ωB97M-V//ωB97X-D3(BJ) run on the gas-phase dissociation AlH(SiH3) → AlH + SiH3 (remark: not checked against measurements) finished: bond dissociation energy (BDE) at 0 K = 1.39 eV
PBE0-D3(BJ)//ωB97X-D3(BJ) run on reaction WOBr4(g) → WBr4(g) + O(g) (remark: not checked against measurements) finished: bond dissociation energy (BDE) at 0 K = 5.75 eV
B2GP-PLYP-D3(BJ)//ωB97X-D3(BJ) run on the gas-phase dissociation InF3(NHMe2) → InF2(NHMe2) + F (remark: not checked against measurements) finished: bond dissociation energy (BDE) at 0 K = 4.81 eV
ωB97M-V//ωB97X-D3(BJ) run on reaction CF3NO(g) → CF2NO(g) + F(g), parent molecule: trifluoronitrosomethane (remark: not checked against measurements) finished: bond dissociation energy (BDE) at 0 K = 4.29 eV
ωB97M-V//ωB97X-D3(BJ) run on reaction AlO(OH)(g) → Al(OH)(g) + O(g) (remark: not checked against measurements) finished: bond dissociation energy (BDE) at 0 K = 4.20 eV
PBE0-D3(BJ)//ωB97X-D3(BJ) run on reaction CFClI(g) → CFCl(g) + I(g) (remark: not checked against measurements) finished: bond dissociation energy (BDE) at 0 K = 1.53 eV
r2SCAN-D4//ωB97X-D3(BJ) run on gas-phase dissociation GeF4(thf) → GeF4 + THF, thf: tetrahydrofuran (remark: not checked against measurements) finished: bond dissociation energy (BDE) at 0 K = 0.65 eV
PBE0-D3(BJ)//ωB97X-D3(BJ) run on the gas-phase dissociation Rh(EtCp)(C2H4) → Rh(EtCp) + C2H4 (remark: not checked against measurements) finished: bond dissociation energy (BDE) at 0 K = 1.95 eV
PBE0-D3(BJ)//ωB97X-D3(BJ) run on reaction (COF)2(g) → OCFCO(g) + F(g), parent molecule: oxalyl fluoride (remark: not checked against measurements) finished: bond dissociation energy (BDE) at 0 K = 4.86 eV
r2SCAN-D4//ωB97X-D3(BJ) run on the gas-phase dissociation TaHCl3 → TaHCl2 + Cl (remark: not checked against measurements) finished: bond dissociation energy (BDE) at 0 K = 4.68 eV
PBE0-D3(BJ)//ωB97X-D3(BJ) run on the gas-phase dissociation SiMe3(OH) → SiMe2(OH) + CH3 (remark: not checked against measurements) finished: bond dissociation energy (BDE) at 0 K = 3.82 eV
r2SCAN-D4//ωB97X-D3(BJ) run on reaction HOCH2CH2OH(g) → 2 CH2OH(g), parent molecule: ethylene glycol (remark: not checked against measurements) finished: bond dissociation energy (BDE) at 0 K = 3.23 eV
PBE0-D3(BJ)//ωB97X-D3(BJ) run on gas-phase dissociation TaPhF4 → TaPhF3 + F (remark: not checked against measurements) finished: bond dissociation energy (BDE) at 0 K = 6.00 eV
CCSD(T)//ωB97X-D3(BJ) run on gas-phase dissociation Ge(OH)(OiPr) → Ge(OiPr) + OH (remark: not checked against measurements) finished: bond dissociation energy (BDE) at 0 K = 4.56 eV
r2SCAN-D4//ωB97X-D3(BJ) run on gas-phase dissociation RhCp(CO)(SMe2) → RhCp(CO) + Me2S (remark: not checked against measurements; a ground state's spin is unsure) finished: bond dissociation energy (BDE) at 0 K = 1.91 eV
CCSD(T)//ωB97X-D3(BJ) run on reaction CHF2I(g) → CHFI(g) + F(g) (remark: not checked against measurements) finished: bond dissociation energy (BDE) at 0 K = 4.94 eV
r2SCAN-D4//ωB97X-D3(BJ) run on gas-phase dissociation YH(vinyl)2 → Y(vinyl)2 + H (remark: not checked against measurements) finished: bond dissociation energy (BDE) at 0 K = 3.01 eV
B2GP-PLYP-D3(BJ)//ωB97X-D3(BJ) run on cleavage of the Co(CO)(NO)–CO bond in gas-phase Co(CO)2(NO) (remark: not checked against measurements) finished: bond dissociation energy (BDE) at 0 K = 1.43 eV
CCSD(T)//ωB97X-D3(BJ) run on gas-phase dissociation TeEtCl → TeCl + C2H5 (remark: not checked against measurements) finished: bond dissociation energy (BDE) at 0 K = 2.19 eV
PBE0-D3(BJ)//ωB97X-D3(BJ) run on the gas-phase dissociation nPr → C2H4 + CH3, parent molecule: propyl radical (remark: not checked against measurements) finished: bond dissociation energy (BDE) at 0 K = 1.18 eV
r2SCAN-D4//ωB97X-D3(BJ) run on the gas-phase dissociation GaMe(OAc) → GaMe + OAc (remark: not checked against measurements) finished: bond dissociation energy (BDE) at 0 K = 3.02 eV
ωB97M-V//ωB97X-D3(BJ) run on gas-phase dissociation SnCl(OEt) → SnCl + OEt (remark: not checked against measurements; a structure keeps a stray imaginary mode) finished: bond dissociation energy (BDE) at 0 K = 3.38 eV
ωB97M-V//ωB97X-D3(BJ) run on gas-phase dissociation TiCp(NMe2)3 → TiCp(NMe2)2 + NMe2 (remark: not checked against measurements) finished: bond dissociation energy (BDE) at 0 K = 2.60 eV
PBE0-D3(BJ)//ωB97X-D3(BJ) run on reaction FeBr(CO)2(g) → Fe(CO)2(g) + Br(g) (remark: not checked against measurements; the double hybrid and the other functionals disagree; a ground state's spin is unsure) finished: bond dissociation energy (BDE) at 0 K = 3.70 eV